[r2SCANh, with r2SCAN's spin-orbit correction] In7SbSi8O28 in C2, wavelength: 345, thickness: 1000, diameter: 30, bias: 2, gap: own, bands: semilocal: theoretical energy gap of the photodiode's absorbing layer = 3.34 eV